low-density a-InGaZnO4 model with ρ = 5.53 g·cm⁻³, O atom (bonded to 2 Ga at 1.77 to 1.78 Å), defect-free, melt-quenched sample 7
functional: DFT-r2SCAN
remark: such values missed their lab check; a learned potential made the glass
¹⁷O NMR quadrupolar coupling parameter C_Q: 5.01 MHz
η (EFG): 0.82